Calculated properties

ZrV₂O₆H₂ in P3̄m1, #164 by PBE+D3(BJ) → atomic volume 14.6 A^3/atom
ScInGa₂Se₆ in P3̄m1, #164, neutral V_{Se} (next to 1 Ga and 3 In), supercell size: 40 atoms, reference: pure elements by r²SCAN (remark: doubtful: it includes the strain energy of another functional's geometry) → E_f 1.19 eV